When Ir2Co5 (R-3m) (+1.5% biaxial strain in the (0001) plane) is calculated with PET-OMat-S (machine-learned potential), the energy relative to the unstrained structure is 8.108 meV per atom and the mean in-plane stress σ_∥ (positive = tensile) is 6.807 GPa. We ran PET-OMat-S (machine-learned potential) on MnFe14Co (Cmmm) (+1% uniaxial deformation along [100], cell otherwise fixed) and found that its energy relative to the unstrained structure is 0.790 meV per atom and its uniaxial stress (+ tensile, − compressive) is 2.203 GPa. When Mg3SnSe2Te2 (R3m) (+2.4% biaxial strain in the (11-20) plane) is calculated with PET-MAD-S 1.6 (machine-learned potential), the energy relative to the unstrained structure is 8.152 meV per atom and the mean in-plane stress σ_∥ (positive = tensile) is 1.937 GPa. When ordered ZnGa1.5Al0.5O4 (R-3m) (applied [1-100]–[0001] shear of +5.4%) is calculated with r²SCAN, the energy relative to the unstrained structure is 7.907 meV per atom and the shear stress component is 4.558 GPa.